Calculated properties

When an O atom (bonded to 2 In, 1 Ga and 1 Zn; 3.13 Å from the defect) at interstitial H (charge -1; as H on metal; nearest metals Zn at 1.6 Å, In at 1.9 Å, In at 3.0 Å, Zn at 3.3 Å and Zn at 3.3 Å) in In-Ga-Zn oxide (amorphous, 2:2:1 metal atomic ratio) is calculated with r2SCAN (remark: such values missed their lab check; a learned potential made the glass; usually not the lowest form at this charge; includes a lasting rearrangement of the glass), the quadrupole coupling C_Q of ¹⁷O is -2.31 MHz and the field-gradient asymmetry η is 0.85.
When an O atom (bonded to 2 In and 2 Zn; 3.05 Å from the defect) at an O vacancy (charge 0; the missing O was bonded to 1 Ga and 3 Zn; nearest metals Ga at 1.4 Å, Zn at 1.7 Å, Zn at 2.0 Å, Zn at 2.2 Å and In at 2.9 Å) in amorphous In-Ga-Zn oxide (In:Ga:Zn = 1:1:2) is calculated with LAK on r²SCAN geometries (remark: such values missed their lab check; a learned potential made the glass), the quadrupole coupling C_Q of ¹⁷O is 1.87 MHz.
We ran r2SCAN on an O atom (bonded to 1 In and 2 Zn at 1.91 to 2.04 Å) in In-Ga-Zn oxide (amorphous, 5:1:6 metal atomic ratio) (pristine, quenched model 3) (remark: such values missed their lab check; a learned potential made the glass) and found that its quadrupole coupling C_Q of ¹⁷O is 4.35 MHz and its field-gradient asymmetry η is 0.17.
When an O atom (bonded to 2 In and 1 Ga; to 3 In and 1 Ga without the defect; 2.82 Å from the defect) at an O vacancy holding one H (charge +1; as H on metal; the missing O was bonded to 1 In and 2 Ga; nearest metals Ga at 1.8 Å, Ga at 2.2 Å, In at 2.3 Å, In at 3.2 Å and Ga at 3.2 Å) in amorphous In-Ga oxide (In:Ga = 3:1) is calculated with HSE06 on r²SCAN geometries (remark: such values missed their lab check; a learned potential made the glass), the quadrupole coupling C_Q of ¹⁷O is -3.40 MHz.